Compound, Space group, System, Theory, Remark, Surface energy [J/m2]
tetragonal AgCu, P4/nmm, "(100) slab, 5.7 Å thick", EAM (force field), -, 1.17
rhombohedral BaRh2Zn, R3m, "(11-20) slab, 6.6 Å thick", HISS+SOC, doubtful: it includes the strain energy of another functional's geometry, 1.12
tetragonal Y2SbTe, P4/mmm, "(110) slab, 12.2 Å thick", PET-OMAD-S (machine-learned potential), -, 0.51
monoclinic PtAg2, P2/m, "(100) slab, 13.9 Å thick", DFT (PBEsol), -, 1.20